[r2SCAN+rVV10] freestanding Hf0.5Zr0.5O2 membrane with (112) faces and 8 cation layers, derived from the tetragonal P42/nmc polymorph, indexing cell 3.6 × 3.6 × 5.2 Å, alternate-plane Hf/Zr order, substitution per face: 1 × (2 Cl for one O) per 37 Å² (remark: not checked against measurements; the film left that phase as it relaxed, and what it became depends on the search): mean d(cation–Cl) for 1-coordinate Cl at the surface = 2.37 Å, average partial charge (Bader) on surface Cl attached to 1 cation = -0.63 e, average surface M–Cl_2c bond length = 2.71 Å, average Bader charge on surface Cl atoms bonded to 2 cations = -0.69 e, average surface M–O_3c bond length = 2.09 Å, average Bader charge on surface O atoms bonded to 3 cations = -1.29 e
[r²SCAN] titanium disilicide [Fddd], C54 phase, b < a < c, uniaxial tension along [001], all other stress components relaxed: true stress at 1% tensile strain = 4.05 GPa, true stress at 2.5% tensile strain = 9.44 GPa, true stress at 5% tensile strain = 16.3 GPa, true stress at 7.5% tensile strain = 21.8 GPa
[RPBE//r2SCAN+rVV10] otherwise H-passivated Si(001)-2×1 surface, reaction SiHCl3(g) → SiCl3* + H* (dissociative adsorption) at neighbouring atoms of two dimers in one row (bare Si and bare Si), cell cross-section 2.36 nm² parallel to the surface (remark: r2SCAN+rVV10 missed its lab check on barriers): activation energy from the adsorbed state = 0.12 eV, transition-state energy relative to the separated reactants = 0.31 eV, reverse reaction barrier = 2.17 eV, max(E_j − E_i) over all states i and later states j of the reaction path = 0.31 eV
[harmonic transition-state theory on optB88-vdW//rev-vdW-DF2] splitting of adsorbed cyclo[CH(SiH3)CHCHCHCH] into adsorbed Cp and adsorbed SiH3 on the Co/Si-terminated (110) facet of CoSi2 (remark: the same calculation in rev-vdW-DF2 missed its lab check on barriers; it probably has a faster way to split): decadic logarithm of the forward rate coefficient in s⁻¹ at 200 °C = -10.3, decadic logarithm of the forward rate coefficient in s⁻¹ at 300 °C = -6.3, decadic logarithm of the forward rate coefficient in s⁻¹ at 400 °C = -3.6, log10(k_rev/s⁻¹) at 300 °C, per site at unit coverages = -11.1, log10 of the reaction probability per incident gas molecule at 300 °C = -13.4
[r2SCAN+rVV10] Hf0.5Zr0.5O2 with the monoclinic P21/c crystal structure, film constrained in plane to the (011) net of the polar phase, biaxially strained by 0%, own lowest-energy orientation, alloy modeled by one Hf16Zr16O64 SQS: average AIM (Bader) charge of Hf = 2.73 e, average AIM (Bader) charge of Zr = 2.69 e, average AIM (Bader) charge of O = -1.36 e
[PBE0-D3(BJ)//ωB97X-D3(BJ)] gas-phase oxidative addition NbCp(CO)3 + Si2H6 → Nb(SiH3)2Cp(CO)3 (remark: the same calculation in ωB97M-V missed its lab check on transition metals' reaction enthalpies): molar reaction enthalpy Δ_rH at T = 298 K = -125.8 kJ/mol
[r²SCAN] amorphous In-Ga-Zn oxide (In:Ga:Zn = 1:1:2), O atom (bonded to 2 Ga and 1 Zn; 3.53 Å from the defect) at an O vacancy (charge +2; the missing O was bonded to 1 In and 2 Ga; nearest metals In at 2.2 Å, Ga at 3.0 Å, Ga at 3.0 Å, Zn at 3.1 Å and Ga at 3.4 Å) (remark: not checked against measurements; a learned potential made the glass; without the cell's charged background, about 0.2 eV higher per unit of positive charge; with the core hole its sign may differ): O 1s binding energy shift in the initial-state approximation, relative to the O mean in the pristine film = 0.14 eV, initial-state O 1s core-level binding energy shift relative to the same atom in the defect-free structure = 0.11 eV
[r²SCAN] Mg and Ta co-doped wurtzite AlN (33.3% and 16.7% of cation sites, respectively), fully relaxed, single Al24Mg16Ta8N48 SQS, single domain (remark: the same calculation in r2SCAN+rVV10 missed its lab check; uncertain, as one strain is very soft; functionals disagree widely): piezoelectric modulus d33 = 32.9 pm/V
[ωB97X-D3(BJ)] gaseous SnH2(NMe2)2⁺, doublet, cation of: bis(dimethylamido)dihydridotin: distance from central Sn to ligand H = 1.685 Å, distance from the Sn centre to the nearest ligand N atom = 1.952 Å, longest Sn–N distance from the central atom to a ligand = 2.205 Å, H–Sn–H angle = 122 degrees, smallest H–Sn–N bond angle = 98 degrees, largest hydrogen–tin–nitrogen bond angle = 115 degrees
[LDA + Kubo-Greenwood on PBEsol geometries] amorphous Ru60W15N25, melt-quenched, atoms at rest (remark: the same calculation in r2SCAN missed its lab check on glasses; a learned potential made the glass): resistivity at 0 K = 137 uOhm cm
[r²SCAN] anatase titanium(IV) oxide, complex of a substitutional F impurity at the O site and a substitutional Mg impurity at the Ti site (F_O–Mg_Ti), global-minimum configuration found for each charge state (remark: not checked against measurements): min eig(P_ij), elastic dipole tensor, q = -1, E_F − E_VBM = 0 (positive for expansion) = 1.8 eV, elastic dipole tensor, middle principal component, q = -1, E_F at VBM, positive if the defect expands the lattice = 6.2 eV, maximum eigenvalue of the elastic dipole tensor P_ij for q = -1 and E_F = E_VBM (positive = expansive) = 9.3 eV
[HSE06] near-interface Mg_Zn plus H in an a-Al2O3/a-InGaZn4O7 stack, a-InGaZn4O7 side of interface 1, d = 2.4 Å (remark: one site in one model; not checked against measurements): binding energy (positive if bound) relative to interstitial H 6.9 Å into the amorphous InGaZn4O7, Fermi level at the VBM of amorphous InGaZn4O7 = -0.21 eV, E_bind (> 0 if bound) relative to interstitial H 6.9 Å into amorphous InGaZn4O7, E_F at mid-gap (a-InGaZn4O7) = -0.21 eV, binding energy relative to interstitial H 6.9 Å into amorphous InGaZn4O7, bound positive, Fermi level at the amorphous InGaZn4O7 conduction band edge = -0.21 eV
[rev-vdW-DF2] *CH2CHCHCH2 + *O → *CH2CHCHCH + *OH on Ru(10-11): C–H distance in the transition state, breaking bond = 1.37 Å, TS H···O distance (bond formation) = 1.36 Å, TS imaginary mode frequency with a frozen slab (absolute value) = 1539 cm^-1, net atomic Bader charges summed over the adsorbate in the transition state = -1.16 e, ΔE_ZPE‡ for the forward reaction = -0.12 eV
[LC-ωPBE-D3(BJ)/SMD//B3LYP-D4] aqueous cleavage of the B-N bond of B(NH2)(OH)-NHB(NH2)2 (a cluster model of boron nitride) by F⁻, plus 3 explicit H2O, etchant conc. 1 M, proceeding associatively (remark: this method missed its lab check): ΔG‡ at 25 °C (maximum rise in G from the reactants or any prior minimum) = 102.8 kJ/mol, log10 of the Eyring rate constant per bond (s⁻¹) at 25 °C and 1 M etchant = -5.2
[HSE06-D3(BJ)//r2SCAN+rVV10] (0001) surface of β-Si3N4 bearing 6.0 Si-H bonds and 6.0 NH groups per square nanometer, reaction Si-H* + aniline → Si-NHPh* + H2, cell footprint 1.50 nm² (remark: r2SCAN+rVV10 missed its lab check on barriers): activation barrier from the adsorbed state = 2.38 eV, transition-state energy relative to the separated reactants = 1.63 eV
[LAK on r2SCAN geometries] amorphous In-Zn-O with In:Zn = 1:1, In atom (bonded to 5 O and 1 H; to 6 O without the defect; 2.01 Å from the defect) at an O vacancy holding two H (charge +2; as one H on metal and a hydroxyl; the missing O was bonded to 4 In; nearest metals In at 2.0 Å, In at 2.1 Å, In at 2.4 Å, In at 2.6 Å and In at 3.5 Å) (remark: such values missed their lab check, which had only other elements; a learned potential made the glass; the sign means little, as η is near 1): quadrupole coupling constant C_Q of ¹¹⁵In = 94 MHz